DFT results

polar orthorhombic (Pca21) Hf0.5Zr0.5O2 with Gd on 6.25% of the cation sites and compensating vacancies on 1.56% of the O sites, (111) film at +1% biaxial strain, one quasi-random Hf15Zr15Gd2O63 cell, single domain, axis 1 the long one and 3 along the polarization as counted from fluorite
functional: r²SCAN+rVV10
remark: not checked against measurements
piezoelectric modulus d33,f of a laterally clamped film along the surface normal: -1.62 pm/V

a shorted capacitor of wurtzite Al0.67Sc0.33N (0001) between Nb(110) electrodes, 8 cation planes thick, ordered alloy with zigzag chains of the rarer cation, bcc Nb strained to fit the film, abrupt single-domain model
functional: r²SCAN+rVV10
remark: this method missed its lab check; the electrode is strained by up to 5.1%; includes any change in the interface's bonding
electron barrier with polarization pointing away from the electrode minus that with it pointing toward the electrode: -0.11 eV
electron barrier change ΔΦ_n upon switching, scaled to the thick-film limit (polarization away from the electrode minus toward it): -0.11 eV
effective screening length: -0.005 Å

HfO2 (space group Pca21), C on O's site next to a vacancy of O, charge -1, spin 1/2, on the O site with 3 Hf at a mean 2.10 Å and the O site with 4 Hf at a mean 2.18 Å, about C1 symmetry, nucleus: Hf with 6 O at 2.09 to 2.29 Å and 1 C at 2.13 Å, 6.33 Å from the atom with the most spin
functional: DD-PBE0 on HSE06 geometries
remark: this charge is never the stable one; the electron may be partly the host's own
spin density integrated over the atom's Voronoi cell: 0.019 electrons

surface reaction H2O(ads) + F(ads) → HF(ads) + OH(ads) on Mo(321)
functional: rev-vdW-DF2
breaking O-H bond distance at the TS: 1.30 Å
H–F distance in the transition state, forming bond: 1.09 Å
magnitude of the TS imaginary frequency with the slab atoms held fixed: 152 cm⁻¹
net Bader charge on the adsorbate in the activated complex: -0.70 e
zero-point vibrational energy correction to the forward reaction barrier: -0.06 eV

gallium arsenide (GaAs), O replacing As (OAs), 1×10²⁰ cm⁻³ defects in the -1 charge state, O displaced from the lattice site on relaxation, without phonon–carrier scattering
functional: HSE06 (partly with r²SCAN force constants) + T-matrix and Boltzmann transport
remark: the same calculation in r2SCAN missed its lab check on dopants that give free carriers; the defect's scattering is probably a little low; from a small supercell, whose images affect the defect strongly
200 K lattice thermal conductivity: 19.3 W/(m K)
400 K lattice thermal conductivity: 13.0 W/(m K)
600 K lattice thermal conductivity: 10.0 W/(m K)

amorphous Ta2O5 with 4.7 OH/nm², reaction [C4H9S]* + HfCl4 → Cl* + [C4H9S]HfCl3* at a full inhibitor layer of butanethiol (bound by BuSH + OH* → C4H9S* + H2O; 3.1 per nm²), less one molecule per cell,, A = 1.27 nm², P = 10 Pa
functional: transition-state theory on ωB97M-V//r²SCAN+rVV10
remark: not checked against measurements; an unconfirmed saddle; one patch of a glass that a learned potential made; the slab has a lower form; with estimated vibrations
log10(k/s⁻¹) from the adsorbed state at 250 °C: 5.2

Cu(111) with adsorbed CH3CH(CH3)NC(CH3)N
functional: RPBE//rev-vdW-DF2
remark: the same calculation in rev-vdW-DF2 missed its lab check
ΔE_form with CH4, NH3 and H2 gases as the energy reference: 6.85 eV

a-ZrO2/a-Al2O3 interface with a nearby oxygen vacancy, d = 0.1 Å from interface 1 into a-Al2O3, first shell 1 Al / 2 Zr
functional: TASK
remark: one site in one model; a nearby site is lower; a lower state of another sort isn't counted; the same calculation in HSE06 missed its lab check
effective Hubbard correlation energy U of the defect at charge -1: 0.53 eV

rutile tin dioxide (space group No. 136), vanadium replacing Sn, +1 charge state, 1 × 10²⁰ defects per cm³, excluding phonon scattering by free carriers
functional: r²SCAN + T-matrix and Boltzmann transport
remark: this method missed its lab check on dopants that give free carriers; the defect's scattering is probably a little low; the change in the bonds probably reaches beyond the atoms calculated
avg. phonon-defect relaxation rate 1/τ_def (f = 1.5 THz): 0.78 ns⁻¹
avg. phonon-defect relaxation rate 1/τ_def (f = 2 THz): 20 ns⁻¹
avg. phonon-defect relaxation rate 1/τ_def (f = 3 THz): 33 ns⁻¹
avg. phonon-defect relaxation rate 1/τ_def (f = 4 THz): 52 ns⁻¹
avg. phonon-defect relaxation rate 1/τ_def (f = 6 THz): 61 ns⁻¹
avg. phonon-defect relaxation rate 1/τ_def (f = 8 THz): 120 ns⁻¹

CH_S in free-standing monolayer 1T-HfS2
functional: dielectric-dependent range-separated hybrid r²SCAN
equilibrium charge state at midgap: -1 e
q_max (stable charge states): 1 e
minimum stable charge state: -1 e

amorphous Al2O3 sandwiched between TaN(001) electrodes with 4.8 additional O atoms/nm², O atom (bonded to 3 Al at 1.76 to 1.80 Å; bonded to the added Al; 2.0 Å into the amorphous Al2O3 from the electrode's outer plane) at Al on Ta's site (0.3 Å outside the electrode's outer plane) in a stack
functional: r²SCAN ΔSCF
remark: atoms' shifts narrowly missed their lab check; one small model of the interface; the stack has a lower, rebuilt form; the oxide's binding energies are probably too high
O 1s binding energy relative to the Fermi level, calibrated to one measured line: 532.46 eV

α-cristobalite SiO2(101) with 4.9 single silanols per nm², C atom (in C6H16MoN3; bonded to N and 3 C) of the adsorbed product of the step O-Mo(NtBu)2(NMe2)* → O-Mo(NtBu)(NMe2)(NH)* + Me2C=CH2 (earlier: Mo(NtBu)2(NMe2)2 binds at O-H and loses NMe2 as HNMe2), coverage 0.61 per nm²
functional: HSE06 ΔSCF on r²SCAN+rVV10 geometries
remark: not checked against measurements; the product may have lower forms
core-level C 1s binding-energy shift (relative to C bonded to N and 3 C in gaseous Mo(NtBu)2(NMe2)2): 0.64 eV

H_O (one H on an O site) in amorphous In-Ga-Zn oxide with In:Ga:Zn = 10:1:1, H attached to both Ga (1.63 Å) and In (2.33 Å), 2.79 Å from the closest O, charge state q = +1
functional: r2SCAN
remark: a learned potential made the glass; this method's wavenumbers just missed their lab check
maximum harmonic vibrational wavenumber of H: 1562 cm⁻¹
net charge on H by Bader partitioning: -0.46 e

distorted, bare (100) slab of cubic TaN, N atom (in N2; bonded to N, and to Ta of the surface) of reacted N2O (split into N2 (on Ta) and O (on Ta)), surface coverage 0.65 nm⁻²
functional: r²SCAN ΔSCF on r²SCAN+rVV10 geometries
remark: its lab check passed, but had no case like this; the thin slab distorts; the surface is metastable, as it has a lower form; the slab is probably too thin, so it may be 0.4 eV off; other products may be lower
N 1s binding energy (referenced to the Fermi level, calibrated to one measured line): 400.21 eV
XPS chemical shift of N 1s from the substrate component: 1.79 eV
initial-state component of the N 1s binding energy shift with respect to the substrate line: 1.78 eV
N 1s final-state shift vs. the substrate line: 0.01 eV

Al (space group Fm-3m), free-standing 0.69 nm thick (111) film, 3 atomic layers, with 7.3 F atoms/nm² adsorbed in an ordered layer on the top face, 300 K, current along [10-1]
functional: r2SCAN
remark: not checked against measurements; partly reconstructed from the ideal cut
G_ball/W: 13.4 G₀/nm
conductance per unit cross-section in the ballistic limit: 1.51 ×10¹⁵ S/m²
area-normalized ballistic conductance relative to bulk: 1.10
σ/σ_bulk in the constant relaxation time approximation with τ = τ_bulk: 0.947
ballistic conductance relative to the clean film along the same crystal direction: 1.26

amorphous In-Ga-Zn oxide (In:Ga:Zn = 4:2:3), O atom (bonded to 1 In and 2 Ga; 2.91 Å from the defect) at an O vacancy (charge +2; the missing O was bonded to 2 In and 2 Zn; nearest metals Zn at 2.3 Å, In at 2.5 Å, Zn at 2.6 Å, In at 3.1 Å and In at 3.3 Å)
functional: r2SCAN
remark: not checked against measurements; a learned potential made the glass; without the cell's charged background, about 0.2 eV higher per unit of positive charge; with the core hole its sign may differ
initial-state chemical shift of the O 1s binding energy from its mean in the defect-free film: 0.51 eV
initial-state ΔBE(O 1s) vs. the same atom without the defect: 0.13 eV

rhombohedral perovskite lanthanum aluminate, pair made of a vacant La site and the H interstitial (Va_La–H_i), net charge -2 e
functional: r2SCAN
remark: such values missed their lab check
O 1s XPS binding energy shift from the pristine host (initial-state approximation, one atom 1.6 Å away from the defect center): 1.43 eV
average change in oxygen 1s binding energy from its perfect-crystal value for 4 atoms 2.6 Å from the defect center (initial-state approximation): -0.36 eV
average change in oxygen 1s binding energy from its perfect-crystal value for 2 atoms 2.8 Å from the defect center (initial-state approximation): -0.42 eV
average change in oxygen 1s binding energy from its perfect-crystal value for 4 atoms 3.1 Å from the defect center (initial-state approximation): -0.53 eV
O 1s XPS binding energy shift from the pristine host (initial-state approximation, one atom 3.6 Å away from the defect center): -0.31 eV

the reaction cyclo[CH2CH2CHCHCH]* → CpH* + H* on Al-terminated RuAl(100)
functional: optB88-vdW//rev-vdW-DF2
remark: the same calculation in rev-vdW-DF2 missed its lab check
activation barrier relative to the adsorbed reactant: 1.23 eV

breaking of the B-N bond in a cluster model of SiBN, B(OH)2-NHSiH3, on reaction with H3PO4 in the aqueous phase, with 3 extra explicit water molecules and 1 M etchant, via an associative route
functional: r²SCAN-D4/SMD//B3LYP-D4
remark: this method missed its lab check
complexation free energy at 25 °C (reactant complex minus separated reactants): 15.5 kJ/mol
first transition-state free energy referenced to the reactants at infinite separation (boron–oxygen bond formation, 25 °C): 47.0 kJ/mol
Gibbs free energy change for forming the intermediate adduct from the separated reactants at 25 °C: 3.8 kJ/mol
Gibbs energy at 25 °C of the second transition state, where the boron–nitrogen bond breaks, referenced to infinitely separated reactants: 23.8 kJ/mol
relative Gibbs energy of the post-reaction complex (25 °C, separated reactants as zero): -11.0 kJ/mol

slab of Si(110) whose top-layer atoms are each capped with one H, etch step (*Si)(*SiH)2Si(OH) + H2O(g) + H2O(g) → (*Si)(*SiH)Si(OH)2 + *SiH2 + H2O(g) (H2O breaking the Si-Si chain bond, with a second H2O as the proton's relay), computational cell spanning 1.25 nm² in the surface plane
functional: transition-state theory on r²SCAN+rVV10
remark: this method missed its lab check on barriers; a lower path may exist
log10 of the rate constant in s⁻¹ for reaction from the adsorbed state at 25 °C: -25.6
log10 of the rate constant in s⁻¹ for reaction from the adsorbed state at 250 °C: -10.0
log10 of the rate constant in s⁻¹ for reaction from the adsorbed state at 600 °C: -1.7

amorphous InGaZnO4 quenched at 270 K/ps, In atom (bonded to 4 O; to 5 O without the defect; 2.54 Å from the defect) at interstitial H (charge -1; as H on metal; nearest metals Ga at 1.6 Å, Ga at 2.3 Å, In at 2.5 Å, Ga at 3.0 Å and Ga at 3.2 Å)
functional: r2SCAN
remark: such values missed their lab check, which had only other elements; a learned potential made the glass; usually not the lowest form at this charge
C_Q(¹¹⁵In): 204 MHz
electric field gradient asymmetry parameter: 0.76

the aqueous oxidation of the Ge-Si bond of GeH2(SiH3)-SiH3 (a cluster model of SiGe) by H2O2 with F⁻, 3 further explicit waters, etchant at 1 mol/L, its parts already together, an alternative to the lowest path found, multistep oxidation
functional: r²SCAN-D4/SMD//B3LYP-D4
remark: this method missed its lab check; ωB97M-V's barriers for Ge and SiGe are far above those from measured etch rates
Gibbs free energy of activation ΔG‡ at 25 °C for the greatest climb from the reactants or any previously reached minimum: 63.6 kJ/mol

an isolated pair of neutral K and Sb atoms, lowest electronic state found, the interaction energy over the bare nuclei's repulsion
functional: scalar-relativistic r²SCAN
remark: not checked against measurements
screening function at an interatomic distance of 0.6 Å: 0.0433
screening function at an interatomic distance of 0.7 Å: 0.0299
screening function at an interatomic distance of 0.8 Å: 0.0214
screening function at an interatomic distance of 0.9 Å: 0.0159
screening function at an interatomic distance of 1 Å: 0.0120
screening function at an interatomic distance of 1.1 Å: 0.00911

the reaction CH2C(NH)NH2* → CH2C(N)NH2* + H* on Ni/Si-terminated NiSi(111)
functional: r²SCAN+rVV10//rev-vdW-DF2
remark: not checked against measurements
Δ_rE for separately adsorbed species: -0.59 eV

zinc oxide (ZnO) (space group No. 186), Na solute atom at an Zn lattice site near the I1 SF on (0001), net charge -1 e
functional: r2SCAN
net atomic charge of Na from Bader analysis, site nearest the fault plane: 0.86 e
distance between sodium and its closest atom, for Na on the site nearest the fault plane: 2.181 Å
net atomic charge of Na from Bader analysis, far from the fault: 0.86 e
shortest interatomic distance to Na at a site far from the fault: 2.178 Å

In-Ga-O in the amorphous phase (In:Ga at. ratio 3:1), O atom (bonded to 4 In; 3.21 Å from the defect) at interstitial H (charge +1; as a hydroxyl; nearest metals In at 2.6 Å, In at 2.7 Å, In at 2.8 Å, Ga at 2.9 Å and In at 3.5 Å)
functional: r2SCAN
remark: not checked against measurements; a learned potential made the glass; without the cell's charged background, about 0.2 eV higher per unit of positive charge; with the core hole its sign may differ
initial-state chemical shift of the O 1s binding energy from its mean in the defect-free film: 0.31 eV
initial-state ΔBE(O 1s) vs. the same atom without the defect: 0.10 eV

clean Ir(111), C atom (in CO; bonded to O, and to Ir of the surface; one of 2 alike) of reacted Mo(CO)6 (split into C4MoO4 (on Ir) and 2 × CO (on Ir)), surface coverage 0.98 nm⁻²
functional: r²SCAN ΔSCF on r²SCAN+rVV10 geometries
remark: its lab check passed, but had no case like this; other products may be lower
C 1s binding energy (referenced to the Fermi level, calibrated to one measured line): 286.11 eV

sinoite (disilicon dinitride oxide), La replacing Si (LaSi)
functional: r2SCAN
remark: this charge state isn't settled
d_min(La–O), q = +3: 2.20 Å
off-center displacement of La (charge state +3): 2.48 Å
d_min(La–O), q = +1: 2.13 Å
off-center displacement of La (charge state +1): 1.91 Å

scandium trialuminide (Al3Sc) (space group No. 221), Cr replacing Al (CrAl)
functional: PBEsol + defect scattering theory
remark: not checked against measurements; the functionals differ widely
residual resistivity increase per at.% of defects, dilute limit: 17.8 μΩ cm per at.%

dissociative attachment process e + CHFBr2 → F⁻ + CHBr2 in the gas phase
functional: CCSD(T)//ωB97X-D3(BJ)
remark: not checked against measurements
minimum energy thermochemically required for the reaction at 0 K: 1.22 eV

a 2-atom W cluster on bare MgO(100), lowest form found, unreacted with the surface
functional: HSE06+D3(BJ)//r²SCAN+rVV10
remark: the same calculation in r2SCAN+rVV10 missed its lab check
average adatom–adatom binding energy per atom of the cluster, isolated-adatom reference (positive = attractive): 1.50 eV
energy to remove one atom from the cluster as an isolated adatom: 3.00 eV
average binding energy per atom of the supported cluster, free-atom reference (positive = bound): 3.20 eV

gas-phase reaction TiCl3(StBu) → TiCl3 + StBu
functional: a collision-limit estimate on ωB97M(2)//PBE0-D3(BJ)
remark: not checked against measurements
log10(k∞,max/s⁻¹) at 200 °C: -11.4
log10(k∞,max/s⁻¹) at 300 °C: -6.1
log10(k∞,max/s⁻¹) at 400 °C: -2.3